When PN2H (space group P212121) is calculated with r²SCAN, the E_f is -0.5 eV/atom.
We ran GGA-PBE on GdCoSn (space group Pnma) and found that its maximum on-site magnetic moment is 6.97 μ_B, its saturation magnetic polarisation Js is 0.00 T, its magnitude of the spin polarization at the Fermi level is 0.0 % and its energetic preference for ferromagnetism over the lowest-lying alternative ordering is -2 meV per magnetic atom.